First-principles data

| Formula | System | Theory | Remark | Ru 3d5/2 core-level binding energy relative to E_F (calibrated against one experimental peak) [eV] | ΔBE(Ru 3d5/2) vs. the substrate peak [eV] |
|---|---|---|---|---|---|
| Ru(0001), with a quarter layer of O in hcp hollows (2×2) | surface Ru atom (bonded to 9 Ru, and to Cl of the adsorbate; 1.2 Å below the adsorbate-free surface's top heavy atom; one of 3 alike) beside reacted Si(nPr)Cl3 (split into C3H7ClSi (on O and Ru) and 2 × Cl (on Ru)), coverage 0.99 per nm² | PBEsol ΔSCF on r2SCAN+rVV10 geometries | its lab check passed, but had no case like this; other products may be lower | 279.74 | -0.25 |